Computed values

LiAlSi2O6 (space group P21/c)
functional: DFT-r2SCAN
calculated density: 3.20 g/cc
lab value: LiAlSi2O6 (α-spodumene, C2/c): density = 3.2 g/cm³

ordered Rb₀.₅Li₀.₅BH₄ (space group Cmc2₁)
functional: DFT-r2SCAN
calculated density: 1.62 g/cc

AgCr₂FeO₈ (space group P3̄m1)
functional: r2SCAN+U
calculated density: 4.01 g/cc

C₈H₄CuN₄NiS₄ (space group P4₂/mmc)
functional: r2SCAN+rVV10
calculated density: 1.81 g/cc

BaGa (space group I4/mmm)
functional: DFT-r2SCAN
calculated density: 5.36 g/cc

Ba₂NiO₆Sb (space group Fm3̄m)
functional: r2SCAN+U
calculated density: 6.89 g/cc

VSbO5 (space group C2/c)
functional: DFT-r2SCAN
calculated density: 4.17 g/cc

NiSb₂Zr₂ (space group P6₃/mmc)
functional: DFT-r2SCAN
calculated density: 7.76 g/cc

lead zirconate (PbZrO₃) (space group Amm2)
functional: DFT-r2SCAN
calculated density: 7.84 g/cc
lab value: PbZrO3 (Pbam): density = 8.3 g/cm³

In4Sn5Bi (space group P4/mmm)
functional: DFT-r2SCAN
calculated density: 7.65 g/cc

CaLa₇Mn₈O₂₄ (space group Pm3̄m)
functional: r2SCAN+U
calculated density: 6.48 g/cc

Y2Pd3PtGa4 (space group P-4m2)
functional: DFT-r2SCAN
remark: elastically unstable
calculated density: 8.85 g/cc

Au₆Ca₂Y (space group C2/m)
functional: DFT-r2SCAN
remark: elastically unstable
calculated density: 11.7 g/cc

Ba₆Bi₆O₁₇ (space group Immm)
functional: DFT-r2SCAN
calculated density: 7.76 g/cc

Co₈MnSc₃ (space group R3m)
functional: DFT-r2SCAN
calculated density: 6.85 g/cc

CeI₄O₁₂ (space group P4₂/n)
functional: r2SCAN+rVV10
calculated density: 5.48 g/cc

MnO₈Sr₄Ta (space group Cmmm)
functional: r2SCAN+U
calculated density: 5.97 g/cc

tetragonal dysprosium niobate
functional: DFT-r2SCAN
remark: elastically unstable
calculated density: 7.18 g/cc

AgBiGeTe₃ (space group Imm2)
functional: r2SCAN+rVV10
calculated density: 7.57 g/cc

SrNi3Rh4O12 (space group Im-3)
functional: r2SCAN+U
calculated density: 6.93 g/cc

BaF₈La₂ (space group C2/m)
functional: DFT-r2SCAN
remark: elastically unstable
calculated density: 5.35 g/cc

Ag₄Ba₂Ga₃Zn (space group P4̄m2)
functional: DFT-r2SCAN
remark: elastically unstable
calculated density: 6.96 g/cc

O₄VW (space group I4₁md)
functional: r2SCAN+U
calculated density: 7.57 g/cc

C₁₂H₈CoN₁₀ (space group C2/m)
functional: r2SCAN+rVV10
calculated density: 1.66 g/cc

AuGa₈ (space group I4/mmm)
functional: DFT-r2SCAN
calculated density: 7.90 g/cc

NH4MnPO4·H2O (space group Pmn21)
functional: r2SCAN+U+rVV10
calculated density: 2.55 g/cc
lab value: density = 2.49 g/cm³ (orthorhombic)

FLaSe₂Sr (space group P4/nmm)
functional: r2SCAN+rVV10
remark: elastically unstable
calculated density: 5.10 g/cc

sodium perchlorate (NaClO₄) (space group Pnma)
functional: DFT-r2SCAN
calculated density: 2.67 g/cc
lab value: NaClO4 (orthorhombic, Cmcm): density = 2.52 g/cm³

Au₄Ga₃PdSr₂ (space group P4̄m2)
functional: DFT-r2SCAN
calculated density: 9.93 g/cc

GaNiPtTi (space group F4̄3m)
functional: DFT-r2SCAN
calculated density: 11.1 g/cc

O₈SnZr₃ (space group I4̄2m)
functional: DFT-r2SCAN
calculated density: 6.32 g/cc

MoSe₂Te₄W₂ (space group P3m1)
functional: r2SCAN+rVV10
calculated density: 8.48 g/cc